When SrAg2O4 (strontium silver oxide) [P42/mmc, No. 131] is calculated with HSE06, the calculated smallest direct gap is 2.50 eV.
We ran r2SCAN on Bi3TiF13 [P63/mcm] and found that its calculated smallest direct gap is 4.19 eV.
When Ba6ScAl4IrO15 [Pc] is calculated with HSE06, the calculated smallest direct gap is 3.13 eV and the calculated SOC-corrected band gap is 2.89 eV.
We ran HSE06 on Mg7Ti10N18 [C2] and found that its calculated smallest direct gap is 1.80 eV.